Within rev-vdW-DF2, the dissociation of adsorbed (CH3)2NNH2 to adsorbed N(CH3)2 and NH2 on the Mo(110) surface with C6H6 preadsorbed at a coverage of 1.7 nm⁻² (1.75 nm² cell) is found to have a transition-state N–N bond length for the bond being broken of 1.78 Å, a magnitude of the TS imaginary frequency with the slab atoms held fixed of 552 cm-1, a net adsorbate charge at the transition state from Bader analysis of -0.24 e and a ΔE_ZPE‡ for the forward reaction of -0.09 eV. N₂H₄* → 2 NH₂* on Cl-precovered Ir(111) (7.8 Cl/nm²) (periodic surface cell of 1.03 square nanometres) was studied in rev-vdW-DF2 (remark: the search may have missed a lower arrangement of the layer; the saddle is mainly another motion than the bond's breaking), where its transition-state N–N bond length for the bond being broken equals 2.87 Å, its magnitude of the TS imaginary frequency with the slab atoms held fixed equals 206 cm-1, its net adsorbate charge at the transition state from Bader analysis equals -0.18 e and its ΔE_ZPE‡ for the forward reaction equals -0.20 eV. Within rev-vdW-DF2, the reaction (CH3)2NNH2* → N(CH3)2* + NH2* on Rh(111) precovered with 1.3 hfac per nm² (1.57 nm² cell, hfac: hexafluoroacetylacetonate) is found to have a transition-state N–N bond length for the bond being broken of 2.55 Å, a magnitude of the TS imaginary frequency with the slab atoms held fixed of 119 cm-1, a net adsorbate charge at the transition state from Bader analysis of -0.07 e and a ΔE_ZPE‡ for the forward reaction of -0.17 eV.